## CsF2Tl(010) surface (C2/m), 8.3 Å slab
LDA results
ionization energy: 5.51 eV

## Co3Fe3Ni (I4mm)
PBEsol results
remark: without LO-TO splitting
highest zone-center phonon: 317 cm⁻¹

## In2Rh2Zn (P4/mbm)
SevenNet-l3i5 (machine-learned potential) results
lowest optical phonon at the zone centre (negative if imaginary): 51.71 cm⁻¹

## Au7Pd (Fm-3m), neutral Pd_i defect, 32-atom cell, Pd-rich growth conditions
PBEsol results
remark: doubtful
formation energy: 4.37 eV

## NiCu3 (P-6m2)
r2SCAN results
density of states within about 0.2 eV of the Fermi level: 0.467 states/eV per atom
mean Fermi velocity: 6.090 10⁵ m/s
spin polarisation near the Fermi level: -23.20 %
largest spin moment on one atom: 0.372 μB

## Hg5MgSeTe5 (P1), neutral V_Hg defect (site 3 of 5), 36 atoms per supercell, pure elements as reference
N12 results
remark: doubtful: it includes the strain energy of another functional's geometry
formation energy: 1.74 eV

## Fe2GeHf (Fm-3m)
r2SCAN results
formation energy: -0.14 eV per atom

## IrSb2Zr6 (P31m), neutral Zr_i defect, 27-atom supercell
r2SCAN results
largest shift of a host atom: 0.922 Å

## Sc3Ag4Ge2 (P31m), neutral Ag-on-Sc antisite, 27-atom cell, from the pure elements
r²SCAN+SOC results
remark: doubtful: it includes the strain energy of another functional's geometry
formation energy: 2.51 eV

## La2O6PtZn (R-3)
HSE06 results
formation energy: -2.29 eV per atom

## BiCuO3 (P21/c)
HSE06 results
calculated band gap: 1.81 eV

## ORbTl(010) surface (C2/m), 11.0 Å slab
WC results
calculated smallest direct gap: 1.408 eV

## Au2InSb(110) surface (P4/mmm), 11.2 Å slab
rev-vdW-DF2 results
remark: doubtful: it includes the strain energy of another functional's geometry
surface energy: 0.55 J/m²

## SiGeO4 (Cmmm), (010) surface, 9.2 Å film
PBEsol+D3(BJ) results
ionization energy: 7.58 eV

## CuMg4Zn(100) surface (I422), 13.1 Å slab
r2SCAN results
work function: 3.49 eV

## gallium(II) sulfide (GaS) (R-3m), vanadium-for-S substitution, x_V = 25%
LDA (VWN) results
remark: doubtful: the moment doesn't fit the electron count, so bands are partly filled on this k-mesh
net spin moment of the cell: 1.113 μB
largest spin moment on one atom: 0.941 μB

## RbTbTe3Zn (Cmcm)
HSE06 results
remark: not the ground state
calculated widest gap near the Fermi level: 1.871 eV
calculated gap between filled and empty levels: 1.871 eV
largest spin moment on one atom: 5.913 μB

## AuMnZn2(100) surface (I-4m2), 4.0 Å slab
PBEsol results
density of states within about 0.2 eV of the Fermi level: 0.667 states/eV per atom
largest spin moment on one atom: 3.962 μB

## Al5Mn2V (I4/mmm), Fe_Mn defect, 1 out of 8
PBEsol results
density of states within about 0.4 eV of the Fermi level: 0.545 states/eV per atom
spin polarisation near the Fermi level: -32.80 %
net spin moment of the cell: 15.35 μB
largest spin moment on one atom: 2.136 μB

## C4MoTaZr2 (P1), Nb_Ta defect, 1 out of 4
HSE03+SOC results
remark: doubtful: the cells may differ in a second way, such as a distortion that only some of them made, so their differences needn't come from the stated change
density of states within about 0.4 eV of the Fermi level: 0.277 states/eV per atom

## GeIn2STe2 (I4mm)
r2SCAN results
formation energy: -0.27 eV per atom

## La4SbP2Se (P2/m), neutral O interstitial, 32-atom cell
vdW-DF2 results
density of states within about 0.4 eV of the Fermi level: 0.233 states/eV per atom

## MnSe2O5 (C2/c), neutral Se interstitial, 32-atom cell
PBEsol results
net spin moment of the cell: 20 μB
largest spin moment on one atom: 4.207 μB

## F4NbOTl(100) surface (C2), 4.6 Å slab
PBEsol results
calculated band gap: 3.96 eV

## Be8S7O (Imm2)
SevenNet-0 (machine-learned potential) results
highest zone-centre vibration of the computed cell: 638.1 cm⁻¹
energy of mixing from BeO and BeS in the P42/mnm structure: 102.0 meV/atom

## Nb3W4(10-11) surface (R-3m), 7.7 Å slab
WC results
remark: doubtful: it includes the strain energy of another functional's geometry
surface energy: 3.76 J/m²

## Co2AsTe2 (P63/mmc), sheet, 2 layers
r²SCAN+rVV10 results
work function: 4.81 eV

## half-Heusler GeIrTa(110) surface, 12.6 Å slab
HSE06 results
electron affinity: 4.40 eV

## CoCu5Pd3 (Imm2)
r2SCAN results
remark: doubtful: it includes the strain energy of another functional's geometry
energy of mixing from CoPd8 and CoCu8 in the I4/mmm structure: -56.83 meV/atom

## InGa5S6 (P3m1), Zn substituting for In, 1 in 4
MGGAC results
remark: doubtful
net spin moment of the cell: 1 μB

## Rh2In2Sn (P4/mbm), Si substituting for Sn, 1 in 6
r2SCAN results
lattice constant a: 6.884 Å
lattice constant c: 3.912 Å
mean distance from the doped site to its 4 nearest neighbours: 2.360 Å
change in volume per atom: -0.732 %

## RhSbTh(110) surface (F-43m), 11.7 Å slab
HSEsol results
calculated band gap: 0.53 eV